| Formula | Case | Theory | Result |
|---|---|---|---|
| P21/c phase of ZrO₂ | ε_xx = ε_yy = +1% referred to the polar phase's (011) plane, this phase's own lowest-energy orientation | r²SCAN+rVV10 | CN_eff(Zr) 6.4; average first-shell bond length of Zr 2.132 Å; CN_eff(O) 3.3; average first-shell bond length of O 2.131 Å |
| N-substituted t-phase ZrO₂ (space group P42/nmc), 3.12% of anion sites N, 1.56% of O sites vacant for charge compensation | Zr₃₂O₆₁N₂ cell, energetically most favorable orientation of this phase when held to the polar phase's (111) plane at -2% equibiaxial strain | r²SCAN+rVV10 | CN_eff(Zr) 6.7; average first-shell bond length of Zr 2.152 Å; CN_eff(O) 3.4; average first-shell bond length of O 2.151 Å; CN_eff(N) 3.7; average first-shell bond length of N 2.147 Å |
| Zr-doped polar orthorhombic (Pca2_1) HfO₂ with Zr on 25% of cation sites, the dopants filling adjacent cation planes normal to the polar phase's c axis in turn | variable-cell relaxation to zero stress, Hf₂₄Zr₈O₆₄ supercell | r²SCAN+rVV10 | CN_eff(Zr) 6.8; average first-shell bond length of Zr 2.145 Å; CN_eff(Hf) 6.8; average first-shell bond length of Hf 2.133 Å; CN_eff(O) 3.4; average first-shell bond length of O 2.134 Å |